Calculated properties

DD-PBE0 predicts that a substitutional nitrogen impurity (N_O) in an amorphous oxide of In and Zn in the atomic ratio 5:1 (at an O site originally bonded to Zn at 2.07 Å, In at 2.16 Å, In at 2.19 Å, In at 2.33 Å) (remark: a learned potential made the glass; not checked against measurements, and a related check on crystals missed; one site in one model; includes a lasting rearrangement of the glass) has a (-/+) transition level below the conduction band of 0.64 eV and a (-/+) transition level above the valence band of 1.90 eV.

transition-state theory on ωB97M-V//r2SCAN+rVV10 gives the reaction Ru(tmm)(CO)3 → Ru(tmm)(CO)2* + CO (Ru(tmm)(CO)3 = tricarbonyl(trimethylenemethane)ruthenium) at a full inhibitor layer of benzoic acid (bound by PhCOOH + OH* → C7H5O2* + H2O; 0.7 per nm²) on methylated amorphous SiO2 (a model of SiOCH), with 2.8 Si-CH3 and 1.4 OH per nm² (1.45 nm² cell, gas at 10 Pa) (remark: not checked against measurements; one patch of a glass that a learned potential made; the slab may have a lower form; with estimated vibrations) an Arrhenius activation energy referenced to the adsorbed state at 250 °C of 1.53 eV, a log10 of the first-order rate constant for reaction of the adsorbed species, in s⁻¹, at 250 °C of -1.6, a log10 of the reverse rate constant in s⁻¹ at 250 °C of 7.8, an E$_{a}$,des of the gaseous product at 250 °C (Arrhenius) of 0.31 eV, a log10 of the first-order rate constant for desorption of the gaseous product in s⁻¹ at 250 °C of 11.0 and a log10 of the reaction probability per surface collision at 250 °C of -14.0.